compound; case; theory; remark; thermochemical onset at 0 K [eV]
gas-phase dissociative electron attachment e⁻ + ZrCl3(OPh) → ZrCl3 + OPh⁻; -; B2GP-PLYP-D3(BJ)//ωB97X-D3(BJ); not checked against measurements; 2.13
gas-phase dissociative ionization e⁻ + Se(SiMe3)2 → Se(SiMe3) + SiMe3⁺ + 2 e⁻; -; PBE0-D3(BJ)//ωB97X-D3(BJ); not checked against measurements; 9.73
reaction BH(PH3)(g) + e⁻ → B(PH3)⁻(g) + H(g); -; PBE0-D3(BJ)//ωB97X-D3(BJ); not checked against measurements; 3.16
the gas-phase ion-pair formation e⁻ + SiMe2(OSiMe3) → SiMe2⁺ + OSiMe3⁻ + e⁻; -; CCSD(T)//ωB97X-D3(BJ); not checked against measurements; 9.41
ion-pair production in the gas phase (e + NBr3 → NBr2⁺ + Br⁻ + e); -; r²SCAN-D4//ωB97X-D3(BJ); not checked against measurements; 7.27
gas-phase dissociative ionization e⁻ + Ir(NMe2)2 → Ir(NMe2)⁺ + NMe2 + 2 e⁻; -; PBE0-D3(BJ)//ωB97X-D3(BJ); "not checked against measurements; a ground state's spin is unsure"; 10.61
the gas-phase dissociative electron attachment e⁻ + BH2(OSiMe3) → BH2⁻ + OSiMe3; -; B2GP-PLYP-D3(BJ)//ωB97X-D3(BJ); "not checked against measurements; a ground state's spin is unsure"; 6.39
gas-phase dissociative electron attachment e⁻ + Ru(cod) → Ru⁻ + cod; cod: 1,5-cyclooctadiene; r²SCAN-D4//ωB97X-D3(BJ); "not checked against measurements; an atom's spin-orbit lowering may be too small"; 2.45
gas-phase DEA reaction SnH2Cl + e⁻ → SnHCl + H⁻; -; PBE0-D3(BJ)//ωB97X-D3(BJ); not checked against measurements; 0.99
gas-phase dissociative ionization e⁻ + BMeI2 → BI2 + CH3⁺ + 2 e⁻; -; B2GP-PLYP-D3(BJ)//ωB97X-D3(BJ); not checked against measurements; 14.07
gas-phase dissociative ionization e⁻ + PhNO2 → Ph + NO2⁺ + 2 e⁻; parent molecule: nitrobenzene; r²SCAN-D4//ωB97X-D3(BJ); -; 12.50
gas-phase DEA reaction e⁻ + C4F10 → C2F5⁻ + C2F5; parent molecule: decafluorobutane; B2GP-PLYP-D3(BJ)//ωB97X-D3(BJ); not checked against measurements; 1.79
gas-phase DEA reaction ZrH3(SH) + e⁻ → ZrH2(SH) + H⁻; -; r²SCAN-D4//ωB97X-D3(BJ); not checked against measurements; 2.28
the gas-phase dissociative ionization e⁻ + MoO2Cl(NEt2) → MoOCl(NEt2)⁺ + O + 2 e⁻; -; PBE0-D3(BJ)//ωB97X-D3(BJ); not checked against measurements; 13.56
the gas-phase dissociative electron attachment e⁻ + MoSCl → MoS + Cl⁻; -; B2GP-PLYP-D3(BJ)//ωB97X-D3(BJ); not checked against measurements; 1.06
reaction SiHCl3(g) + e⁻ → SiCl3⁺(g) + H(g) + 2e⁻; -; CCSD(T)//ωB97X-D3(BJ); not checked against measurements; 11.77
gas-phase dissociative ionization e⁻ + Y(EtCp)3 → Y(EtCp)2 + EtCp⁺ + 2 e⁻; -; PBE0-D3(BJ)//ωB97X-D3(BJ); "not checked against measurements; a ground state's spin is unsure"; 11.72
the gas-phase dissociative electron attachment e⁻ + RhCp(CO)(PF3) → Rh(CO)(PF3) + Cp⁻; -; B2GP-PLYP-D3(BJ)//ωB97X-D3(BJ); not checked against measurements; 2.34
gas-phase dissociative electron attachment e⁻ + AlMe(NMe2) → AlMe + NMe2⁻; -; B2GP-PLYP-D3(BJ)//ωB97X-D3(BJ); not checked against measurements; 1.97
the gas-phase ion-pair formation e⁻ + NbF4 → NbF3⁺ + F⁻ + e⁻; -; CCSD(T)//ωB97X-D3(BJ); not checked against measurements; 10.68
reaction InF3(C2H4)(g) + e⁻ → InF2(C2H4)⁺(g) + F(g) + 2e⁻; -; B2GP-PLYP-D3(BJ)//ωB97X-D3(BJ); not checked against measurements; 12.37
the gas-phase dissociative electron attachment e⁻ + ZrH2F2 → ZrH2F + F⁻; -; r²SCAN-D4//ωB97X-D3(BJ); not checked against measurements; 3.62
gas-phase dissociative ionization e⁻ + Zr(NEt2) → Zr⁺ + NEt2 + 2 e⁻; -; r²SCAN-D4//ωB97X-D3(BJ); "not checked against measurements; a ground state's spin is unsure; an atom's spin-orbit lowering may be too small"; 9.72
the gas-phase dissociative ionization e⁻ + AlMeCl2 → AlMeCl⁺ + Cl + 2 e⁻; -; ωB97M-V//ωB97X-D3(BJ); not checked against measurements; 12.00
the gas-phase dissociative electron attachment e⁻ + YCl3(SMe2) → YCl2(SMe2)⁻ (as loosely held pieces) + Cl; -; B2GP-PLYP-D3(BJ)//ωB97X-D3(BJ); "not checked against measurements; a ground state's spin is unsure"; 4.89
the gas-phase ion-pair formation e⁻ + ZrCl(NMe2) → Zr(NMe2)⁺ (rearranged) + Cl⁻ + e⁻; -; CCSD(T)//ωB97X-D3(BJ); "not checked against measurements; a ground state's spin is unsure"; 7.43
gas-phase dissociative ionization e⁻ + SnCl3(dmae) → SnCl2(dmae)⁺ + Cl + 2 e⁻; dmae: 2-dimethylaminoethoxo; r²SCAN-D4//ωB97X-D3(BJ); not checked against measurements; 10.14
gas-phase dissociative ionization e⁻ + MoCpCl(CO) → MoCpCl⁺ + CO + 2 e⁻; -; r²SCAN-D4//ωB97X-D3(BJ); not checked against measurements; 8.23
dissociative (e,2e) ionization of gas-phase Hf(OH)4 to OH⁺ and neutral Hf(OH)3; -; CCSD(T)//ωB97X-D3(BJ); not checked against measurements; 18.57
appearance of H⁺ from gaseous MoHCl4 under electron impact (co-products: MoCl4 + 2 e⁻); -; PBE0-D3(BJ)//ωB97X-D3(BJ); not checked against measurements; 14.87
gas-phase DEA reaction AlHCl2 + e⁻ → AlCl2 + H⁻; -; ωB97M-V//ωB97X-D3(BJ); not checked against measurements; 2.85
electron-induced heterolytic dissociation RuH(CO)2 → RuH(CO)⁻ + CO⁺ in the gas phase; -; B2GP-PLYP-D3(BJ)//ωB97X-D3(BJ); "not checked against measurements; a ground state's spin is unsure; spin-contaminated"; 14.70